DFT results

Ba$_2$SnTe$_3$ (barium tin telluride) (C2/c) | HSE | shortest distance from Ba to its first shell of neighbours: 3.460 Å | longest distance from Ba to its first shell of neighbours: 3.515 Å
Pd-Fe-Co compound Pd$_2$FeCo (Imm2), with the lattice vectors of Mn$_2$FeCo | SOGGA | density of states within about 0.2 eV of the Fermi level: 1.045 states/eV per atom | mean Fermi velocity: 2.334 10⁵ m/s | spin polarisation near the Fermi level: -37.57 % | largest spin moment on one atom: 2.641 μB